DFT results

Compound  Space group  Case  Functional  Net magnetic moment [μB/atom]
monoclinic MnFe2CoNi8  C2/m  -1% uniaxial deformation along [100]  PBEsol  1.3